Computed values

BEEF-vdW run on Ni₄Zn₃ in I4/mmm finished: cell volume per atom = 12.4 Å^3/atom
r2SCAN+D3(BJ) run on TeSe₂ in C2 finished: compression modulus = 20 GPa